In experiments on Na2SO4 (Fddd), the cohesive energy is 2877.2 kJ/mol (enthalpy of atomisation at 298 K). In experiments on Na2SO4 (thenardite, Fddd), the density is 2.7 g/cm³ (specific gravity). Calculations on sodium sulphate in No. 82 with PBE yield a density of 2.05 g/cm^3 and an E_coh per atom of 4.27 eV per atom.